Computed values

Q: What does PBEsol give for the calcium lanthanum nitride Ca$_5$LaN$_4$ [No. 12]?
A: The elastic-constant Debye temperature T$_D$ is 401.4 K.

Task: estimate the PBEsol result for the vanadium molybdenum phosphide VMoP$_2$ [No. 164].
Answer: elastic-constant Debye temperature T$_D$ 671.8 K

Q: What does PBEsol give for AgSn2Se3 [Immm]?
A: The elastic-constant Debye temperature T$_D$ is 217.1 K.

Q: What does PBEsol give for Hg$_2$SSe$_2$Zn [No. 36]?
A: The elastic-constant Debye temperature T$_D$ is 182.4 K.

Task: estimate the PBEsol result for the yttrium copper phosphide YCuP [No. 187].
Answer: elastic-constant Debye temperature T$_D$ 477.5 K

Task: estimate the PBEsol result for intermetallic ZrTiZnGa [No. 119].
Answer: elastic-constant Debye temperature T$_D$ 354.9 K

Task: estimate the MACE-MPA-0 (machine-learned potential) result for Sr6Te5Se [C2/m].
Answer: elastic-constant Debye temperature T$_D$ 214.6 K

Q: What does PBEsol give for Br$_3$CaCd$_2$Sb [No. 123]?
A: The elastic-constant Debye temperature T$_D$ is 198.8 K.

Task: estimate the MACE-MPA-0+D3(BJ) (machine-learned potential) result for Li$_2$Na$_2$O$_3$SZr [No. 8].
Answer: elastic-constant Debye temperature T$_D$ 479.9 K

Q: What does PBEsol give for Cu2HgSiSe2Te2 [Fmm2]?
A: The elastic-constant Debye temperature T$_D$ is 216.2 K.

Q: What does MACE-MPA-0 (machine-learned potential) give for intermetallic Zr$_4$TiAl$_3$ [No. 69]?
A: The elastic-constant Debye temperature T$_D$ is 379.7 K.

Task: estimate the PET-OMAD-S (machine-learned potential) result for the cesium magnesium potassium telluride CsMgKTe$_2$ [No. 12].
Answer: elastic-constant Debye temperature T$_D$ 121.0 K